First-principles data

r2SCAN gives the (010) surface of Ga3AlO6 [P-1] a surface energy γ of 0.75 J m⁻².
r2SCAN gives SrY<sub>3</sub>HfN<sub>5</sub> [P2/m, no. 10] a net magnetization of 0.00 Bohr magnetons per atom.
r2SCAN+rVV10 gives CrSiTeO7 [P-1] a crystal density of 4.77 g/cm³, an energy relative to competing phases of 52 meV/atom, an E<sub>coh</sub> per atom of 5.05 eV/atom and an electronic DOS g(E<sub>F</sub>) of 0.07 per eV per atom.
r2SCAN+rVV10 predicts that Zn<sub>3</sub>Sn<sub>3</sub>P<sub>4</sub> [R3m, no. 160] has a formation energy from the elements of -0.10 eV/atom.
r2SCAN gives Ta<sub>4</sub>B<sub>3</sub> [Pmmn, no. 59] a net magnetization of 0.00 Bohr magnetons per atom.
PBEsol predicts that SrMg<sub>2</sub>Fe<sub>2</sub>Cu<sub>2</sub>P<sub>4</sub> [I4mm, no. 107] has a crystal density of 4.93 g/cm³, an energy relative to competing phases of 72 meV/atom and an electronic DOS g(E<sub>F</sub>) of 0.32 per eV per atom.
r2SCAN+rVV10, harmonic predicts that CdTh<sub>5</sub>Se<sub>4</sub> [I4/m, no. 87] has a r2SCAN wavenumber of the lowest Γ-point optical phonon (negative when imaginary) of 35 cm^-1, a highest zone-centre mode frequency from r²SCAN, neglecting LO–TO splitting of 182 cm^-1, an ω<sub>min</sub> at cell-doubling q-points (r2SCAN, negative if imaginary) of 19 cm^-1, a wavenumber of the largest imaginary mode at the r²SCAN level (written as negative, 0 if absent) of 0 cm^-1, a max. phonon freq. (r2SCAN) of 182 cm^-1 and an average phonon frequency (r2SCAN) of 117 cm^-1.
r2SCAN+rVV10 predicts that Ag3ZrNbS5 [P1] has a formation energy from the elements of -0.93 eV/atom.
r2SCAN gives Fe3GaAl [R-3m] a crystal density of 6.43 g/cm³, an energy relative to competing phases of 110 meV/atom, an E<sub>coh</sub> per atom of 4.16 eV/atom and an electronic DOS g(E<sub>F</sub>) of 0.47 per eV per atom.
r2SCAN predicts that GaZr<sub>3</sub>N<sub>5</sub> [C2/m, no. 12] has an average volume per atom of 12.5 Å³/atom.
r2SCAN+rVV10 predicts that LaSi3As5 [P1] has a calculated electronic band gap of 0.53 eV.
r2SCAN gives Sc3O4 [P-3] (remark: the magnetic order is undecided) a largest atom-resolved magnetic moment of 0.63 Bohr magnetons, a μ_0M_s of 0.04 T and a magnitude of the spin polarization at the Fermi level of 16 %.
Experiment gives ZrO2 (phase not stated) a bulk modulus of 212 GPa. r2SCAN predicts that zirconium oxide [Pa-3, no. 205] has a compression modulus of 234 GPa.
r2SCAN+rVV10 gives Pb<sub>3</sub>ZrO<sub>5</sub> [P2<sub>1</sub>/c, no. 14] a formation energy from the elements of -2.06 eV/atom.
r2SCAN predicts that Bi<sub>4</sub>O<sub>7</sub> [Cmcm, no. 63] has a formation energy from the elements of -1.15 eV/atom.
r2SCAN gives MnGa2Si3 [Cm] an average volume per atom of 15.4 Å³/atom.
r2SCAN predicts that Ni<sub>6</sub>GaAl [P4/mmm, no. 123] has a crystal density of 8.45 g/cm³, an energy relative to competing phases of 0 meV/atom, an E<sub>coh</sub> per atom of 4.65 eV/atom and an electronic DOS g(E<sub>F</sub>) of 0.51 per eV per atom.
r2SCAN predicts that IrV<sub>2</sub>O<sub>6</sub> [C2/m, no. 12] has a net magnetization of 0.17 Bohr magnetons per atom.
PBEsol predicts that Ti2Co3RhIn2 [Pn-3m] has a formation energy from the elements of -0.36 eV/atom.
r2SCAN+rVV10 gives Sb<sub>2</sub>PoTe<sub>2</sub> [R-3m, no. 166] an average volume per atom of 33.5 Å³/atom.
r2SCAN+rVV10 gives InGaGe2Te [Imma] a crystal density of 5.45 g/cm³, an E<sub>coh</sub> per atom of 3.38 eV/atom and an electronic DOS g(E<sub>F</sub>) of 0.054 per eV per atom.
r2SCAN gives Nb4Fe3Ge [Im-3m] (remark: the magnetic order is undecided) a net magnetization of 0.00 Bohr magnetons per atom.
PBEsol+DMFT at 600 K with a fixed double counting predicts that Cr<sub>3</sub>ZnN [P-4m2, no. 115] (double counting: fixed, bands: pbesol, kelvin: 600) has a spectral weight on magnetic ions normalised to the total at the poorer edge of the DMFT energy gap, assigned 0 if there is no gap or a broad band sets it of 0.00 %.
r2SCAN gives a (001) slab of Cs<sub>3</sub>LiGe<sub>4</sub> [Pnma, no. 62] a valence band maximum below the vacuum level of 1.82 eV.